Formula; Space group; Case; Functional; Remark; Formation enthalpy [eV]
NiAuAgIn2; P3m1; neutral Ag_Au, 30-atom cell, μi = μi(pure element); r²SCAN; -; 0.3
PtPd3; I4/mmm; neutral C_i, 32-atom simulation cell, Pd-rich chemical potentials; HSE06; doubtful: it includes the strain energy of another functional's geometry; 0.2